LaIrGaSi in Cmcm; MACE-MPA-0 (machine-learned potential); softest optical mode frequency at q = 0 (negative if unstable) 49.18 cm-1
Nb4AlC2 in R-3m; DFT-PBEsol; softest optical mode frequency at q = 0 (negative if unstable) 69.97 cm-1
ordered Sr0.5Ca0.5NbO3 in I-42m; MACE-MPA-0 (machine-learned potential); softest optical mode frequency at q = 0 (negative if unstable) -107.7 cm-1
Zr2CoAs2 in P63/mmc; PET-OMat-S (machine-learned potential); softest optical mode frequency at q = 0 (negative if unstable) -139.4 cm-1
Ge2N2O in Imm2; DFT-PBEsol; softest optical mode frequency at q = 0 (negative if unstable) 178.2 cm-1; average electronic part of the relative permittivity 4.148; long-wavelength index of refraction (isotropic average) 2.037; vs experimental value: Ge2N2O (phase not stated): refractive index = 1.8 (film, GeO2 layer nitrided by long ammonia anneal)
Ba4Sn in I4/m; hybrid DFT (HSE06); softest optical mode frequency at q = 0 (negative if unstable) 41.39 cm-1
SrTaAsO6 in P312; MACE-MPA-0 (machine-learned potential); softest optical mode frequency at q = 0 (negative if unstable) 88.36 cm-1
AsCl3 in R-3, under 1.5 GPa pressure; HSE06+D3; softest optical mode frequency at q = 0 (negative if unstable) 53.72 cm-1
HfTa3SiC2 in Cmcm; DFT-PBEsol; softest optical mode frequency at q = 0 (negative if unstable) 38.28 cm-1
Cu4CoAl5 in P4/mmm; SevenNet-0 (machine-learned potential) (remark: doubtful: it relaxed to a cell whose proportions differ from the given one's by over 8%); softest optical mode frequency at q = 0 (negative if unstable) 40.84 cm-1
HfNbCoSi2 in I-4m2; DFT (LDA); softest optical mode frequency at q = 0 (negative if unstable) -131.9 cm-1
IrSb2 in Fm-3m; PET-MAD-S 1.6 (machine-learned potential); softest optical mode frequency at q = 0 (negative if unstable) 143.2 cm-1
CsHfCl3 in P63/mmc; MACE-MPA-0 (machine-learned potential); softest optical mode frequency at q = 0 (negative if unstable) 14.92 cm-1
fluorite-type NiSi2, biaxially strained by -0.75% in the (001) plane; WC; softest optical mode frequency at q = 0 (negative if unstable) 314.4 cm-1
CeIrAl4Sn2 in P4/mmm; DFT (r2SCAN); softest optical mode frequency at q = 0 (negative if unstable) 29.38 cm-1
Zr6CAs in R-3; SevenNet-0 (machine-learned potential); softest optical mode frequency at q = 0 (negative if unstable) 65.98 cm-1
Na2H11PO8 in Pmn21, +3% uniaxial strain along [100]; rVV10; softest optical mode frequency at q = 0 (negative if unstable) 56.48 cm-1
Ti2Pt3 in Cmcm; EAM (force field); softest optical mode frequency at q = 0 (negative if unstable) 58.32 cm-1
ThBi in P63/mmc; optB86b-vdW; softest optical mode frequency at q = 0 (negative if unstable) 80.28 cm-1
NiPtAl12 in P-1; DFT-PBEsol; softest optical mode frequency at q = 0 (negative if unstable) 39.90 cm-1
Sr5Pd in P4/mmm; hybrid DFT (HSE06); softest optical mode frequency at q = 0 (negative if unstable) 28.75 cm-1
C4H12P10S8 in P-1; r²SCAN+D3(BJ); softest optical mode frequency at q = 0 (negative if unstable) 21.11 cm-1
PdSnS in Pca21; PET-OMat-S (machine-learned potential); softest optical mode frequency at q = 0 (negative if unstable) 40.14 cm-1
Ag8Tl in I4/mmm; PET-MAD-S 1.6 (machine-learned potential); softest optical mode frequency at q = 0 (negative if unstable) 64.49 cm-1